We ran r²SCAN with half a core hole on an O atom (neighbours Zn at 2.05 Å (which has 5 O), In at 2.14 Å (5 O), In at 2.17 Å (6 O), In at 2.17 Å (5 O); 3.39 Å from the defect) at an O vacancy (charge +2; the missing O was bonded to 3 In and 1 Zn; nearest metals Zn at 1.3 Å, In at 2.3 Å, In at 2.4 Å, In at 2.9 Å and Zn at 3.2 Å) in In-Zn-O in the amorphous phase (In:Zn at. ratio 5:1) (1 eV smearing, energy calibration from the experimental ZnO peak position) (remark: not checked against measurements; a learned potential made the glass; includes a lasting rearrangement of the glass) and found that its O K-edge absorption intensity at the top of peak 1 of 4 (as a cross section) is 0.76 Mb, its O K-edge XAS intensity at the top of peak 2 of 4 (as a cross section) is 0.97 Mb, its absolute height of the 3rd of 4 oxygen K-edge absorption peaks is 1.06 Mb and its O K-edge XAS intensity at the top of peak 4 of 4 (as a cross section) is 0.81 Mb.
We ran r²SCAN+rVV10//rev-vdW-DF2 on adsorbed Al(CH3)2F on the Al-terminated ZrAl3(110) slab in the D0₂₃ structure (remark: the same calculation in rev-vdW-DF2 missed its lab check on binding energies; some starts fell apart, so it may be short-lived) and found that its Gibbs free energy change on adsorption (harmonic) at 200 °C and 10 Pa is -0.39 eV, its Gibbs free energy change on adsorption (harmonic) at 300 °C and 10 Pa is -0.10 eV and its Gibbs free energy change on adsorption (harmonic) at 400 °C and 10 Pa is 0.18 eV.
We ran r²SCAN on Mn on Ni's site in Ni3Si [Pm-3m] (rich limits set by the pure elements or spontaneous vacancies, ignoring other compounds) (remark: not checked against measurements) and found that its solution energy of Mn under Ni-rich conditions, relative to bulk Mn is 0.10 eV and its solution energy of Mn under Si-rich conditions, relative to bulk Mn is -0.48 eV.
We ran r²SCAN on Mn substituting for Al at the coincidence interface of Al3Sc(111) with N-terminated WC-type TaN(0001) (one solute atom per 0.87 nm², matched at 1:4 surface cells, rotated by 0°, TaN strained by -1.6% and -1.6%) (remark: this method missed its lab check; an idealized interface, with no sites tried inside the TaN; the conductor would break within itself first; the fracture surfaces are metastable) and found that its Rice-Wang change in work of separation per solute atom, solute on the TaN fracture surface (negative if embrittling) is -0.69 eV and its change in interfacial work of separation ΔW_sep per area, solute on the TaN side after fracture is -0.13 J m⁻².
We ran collision-limit rate theory on CCSD(T)//ωB97X-D3(BJ) on the gas-phase proton-transfer reaction Al(CH3)2Cl + CH3SH → Al(CH3S)(CH3)2 + HCl (remark: the same calculation in ωB97M-V missed its lab check on rates; no saddle was found, and the real rate may be far lower) and found that its decadic logarithm of an upper limit on the reaction rate constant in cm³ per molecule per second at 100 °C in the high-pressure limit is -18.6, its decadic logarithm of an upper limit on the reaction rate constant in cm³ per molecule per second at 200 °C in the high-pressure limit is -16.9, its decadic logarithm of an upper limit on the reaction rate constant in cm³ per molecule per second at 300 °C in the high-pressure limit is -15.7 and its decadic logarithm of an upper limit on the reaction rate constant in cm³ per molecule per second at 400 °C in the high-pressure limit is -14.9.
We ran r²SCAN ΔSCF on r²SCAN+rVV10 geometries on a C atom (in CH3Al; bonded to 3 H and Al) of reacted AlMeCl2 (split into CH3Al (on Mo) and 2 × Cl (on Mo)) on bare Mo(110) (coverage 0.89 per nm²) (remark: not checked against measurements; other products may be lower; a charge-transfer final state, so the main line may lie higher) and found that its core-level C 1s binding-energy shift (relative to C bonded to 3 H and Al in gaseous AlMeCl2, after adding the adsorbate-free surface's work function) is -2.38 eV and its final-state (screening) part of the C 1s shift (relative to C bonded to 3 H and Al in gaseous AlMeCl2, after adding the adsorbate-free surface's work function) is -2.08 eV.
When interstitial Ag near the interface of amorphous Al2O3 on amorphous InGaZn4O7 (0.1 Å into the amorphous InGaZn4O7 from interface 1, bonded to 4 O at charge +3, bonded to 4 O + 1 Zn at charge +1) is calculated with r²SCAN (remark: one site in one model; one charge is only metastable; the glass itself may hold the carrier; not converged with the cell's size; its depth differs with its charge), the Et − Ev (+3/+2), a-InGaZn4O7 is -0.18 eV.
We ran r²SCAN+rVV10 on the band of the bend of IrH bonded to 9 Ir (2 modes per cell) at the reacting site before the step Cl* + H* → HCl (earlier: HCl dissociates at a bond to H) on Ir(111) with no preadsorbed species (simulation cell of 1.0 nm²) (remark: not checked against measurements) and found that its infrared intensity I⊥ (per cell, field perpendicular to the surface plane) is 0.1 km/mol.
We ran rev-vdW-DF2//r²SCAN+rVV10 on the ligand transfer O* + MoF6 → O-MoF5* + F*, which hands F to a top Y atom (originally bonded to 5 O) on bare bixbyite Y2O3(111) (1.94 nm² cell) (remark: not checked against measurements; its electronic state is in doubt) and found that its energy of the product relative to the separated reactants is -2.81 eV.
When Mg(Al)–Ge(Al) in wurtzite aluminum nitride (charge -1, spin 1/2, about C1 symmetry, nucleus: N with 3 Al at 1.87 to 1.89 Å and 1 Ge at 2.00 Å, 2.0 Å from the atom with the most spin) is calculated with HSE (remark: this charge is never the stable one), the isotropic hyperfine parameter A_iso of ¹⁴N is 70.6 MHz, the dipolar hyperfine coupling T of ¹⁴N (A∥ = A_iso + 2T) is 5.30 MHz, the ¹⁴N NQCC is 1.43 MHz, the η is 0.33, the N↑ − N↓ in the atom's Voronoi cell is 0.127 electrons and the spin-up minus spin-down s occupation in the atom's PAW sphere is 0.023 electrons.
When an O atom (neighbours Ga at 1.94 Å (which has 5 O), Zn at 2.09 Å (4 O), In at 2.23 Å (6 O), In at 2.38 Å (6 O)) in amorphous In-Ga-Zn oxide (In:Ga:Zn = 1:2:1) (defect-free, quenched sample 7) is calculated with r²SCAN ΔSCF (remark: not checked against measurements; a learned potential made the glass), the O 1s core-level binding energy shift relative to the O average in the defect-free film is -0.72 eV.
When a freestanding (100)-oriented tetragonal Hf0.5Zr0.5O2 (P42/nmc) thin film with a thickness of 8 cation layers (Miller indices referred to a 3.6 × 3.6 × 5.2 Å cell, alternating Hf and Zr planes, 3 HCl adsorbed per 37 Å² cell on each surface) is calculated with r²SCAN+rVV10 (remark: not checked against measurements; some molecules are loosely bound and turn easily; sensitive to the arrangement of H), the magnitude of the vacuum-level step across the film is 0.00 eV.